DFT results

Mg3Cu4Sn (space group I4/mmm) (on the lattice of Mg3Cu4Al) was studied in PBEsol+D3(BJ), where its density of states within about 0.2 eV of the Fermi level equals 0.257 states/eV per atom.
Ruddlesden-Popper Ba₄O₁₀Pb₃ was studied in SevenNet-0 (machine-learned potential), where its elastic constant C44 equals 44.46 GPa, its Poisson's ratio (Hill average) equals 0.252, its longitudinal speed of sound in a polycrystal equals 4.607 km/s, its transverse speed of sound in a polycrystal equals 2.651 km/s and its elastic Debye temperature equals 338.5 K.
Within DFT-r2SCAN, Fe₃GeSn₂ (space group #191) (spins up-up-down) (remark: doubtful) is found to have a net moment of 0.39 μB/atom.
Within optPBE-vdW, BiO₆Pb₂Sc (space group #148) (+0.75% uniaxial strain along [0001]) is found to have a mean electron mass of 0.55 m_e.